DFT results

## CrIr8 [I4/mmm]
r2SCAN results
resistivity times mean free path along worst axis: 6.80 ×10⁻¹⁶ Ω m²
spin polarisation of current: 32 %

## Mn2Rh3Pt3 [Pmmm]
r2SCAN results
resistivity times mean free path along worst axis: 11.8 ×10⁻¹⁶ Ω m²

## Y2Cr2Ge2C [C2/m]
r2SCAN results
resistivity times mean free path along worst axis: 79.4 ×10⁻¹⁶ Ω m²

## LaNiAuAl5 [Imm2]
r2SCAN results
resistivity times mean free path along worst axis: 19.6 ×10⁻¹⁶ Ω m²

## Rb2AlTe3O12 [R-3m]
r2SCAN results
resistivity times mean free path along worst axis: 128 ×10⁻¹⁶ Ω m²
spin polarisation of current: -100 %

## La2Ni2Zn [C2/c]
r2SCAN results
resistivity times mean free path along worst axis: 28.8 ×10⁻¹⁶ Ω m²

## LaCo2Zn [R-3m]
r2SCAN results
resistivity times mean free path along worst axis: 20.1 ×10⁻¹⁶ Ω m²

## BiAlOsO6 [P312]
r2SCAN results
resistivity times mean free path along worst axis: 89.0 ×10⁻¹⁶ Ω m²